DFT results

r2SCAN gives δ-tungsten mononitride a mean net atomic charge of W from Bader analysis of 1.50 e and a mean net atomic charge of N from Bader analysis of -1.50 e. r2SCAN predicts that AcB3O6 (Ibam) has a ΔE(VB1–VB2) of 0.19 eV.